Simulation summary

TPSS predicts that face-centered cubic Ta has a theoretical band gap of 0.00 eV. As measured, Ta (Im-3m) has a band gap of 0 eV (a metal, no gap). r²SCAN gives InAg3O2 (Cmme) a theoretical band gap of 0.00 eV.